Simulation summary

Si₃H₈* → SiH₃SiHSiH₃* + H* step on Ni-terminated δ-Ni₂Si(100), indexed with b < a < c, at an Si precoverage of 13.4 nm⁻², slab area 1.05 × 10⁻¹⁴ cm² per cell | rev-vdW-DF2 | transition-state Si–H bond length for the bond being broken 1.82 angstrom | transition-state imaginary-mode wavenumber with immobile slab atoms, sign dropped 235 cm-1 | Q_ads^TS (Bader, net) -0.18 e | ZPVE correction to the forward barrier height -0.09 eV
reaction SiH4* → SiH3* + H* on Si-terminated CoSi2(111) precovered with 2.7 Me-amd per nm², 1.49 nm² cell, Me-amd: N,N'-dimethylacetamidinate | rev-vdW-DF2 (remark: the layer has a lower arrangement that the search missed; counts from the reactant's rearranged layer) | transition-state Si–H bond length for the bond being broken 1.69 angstrom | transition-state imaginary-mode wavenumber with immobile slab atoms, sign dropped 248 cm-1 | Q_ads^TS (Bader, net) -0.40 e | ZPVE correction to the forward barrier height -0.05 eV
SiHCl₃(ads) → SiCl₃(ads) + H(ads) on Si-terminated RhSi(011), MnP structure with axes b < a < c, at an F precoverage of 10.1 nm⁻², slab area 1.58 × 10⁻¹⁴ cm² per cell | rev-vdW-DF2 (remark: the layer has a lower arrangement that the search missed; the surface itself rearranges; counts from the reactant's rearranged layer; the top may be too high, as its layer is in a higher form than the reactant's; may include a further rebuilding of the surface) | transition-state Si–H bond length for the bond being broken 1.80 angstrom | transition-state imaginary-mode wavenumber with immobile slab atoms, sign dropped 136 cm-1 | Q_ads^TS (Bader, net) 0.17 e | ZPVE correction to the forward barrier height -0.07 eV
surface reaction Si₃H₈(ads) → SiH₃SiH₂SiH₂(ads) + H(ads) on Co/Si-terminated CoSi(100) with 13.7 Si adatoms per nm², slab area 1.17 × 10⁻¹⁴ cm² per cell | rev-vdW-DF2 | transition-state Si–H bond length for the bond being broken 1.73 angstrom | transition-state imaginary-mode wavenumber with immobile slab atoms, sign dropped 219 cm-1 | Q_ads^TS (Bader, net) -0.30 e | ZPVE correction to the forward barrier height -0.08 eV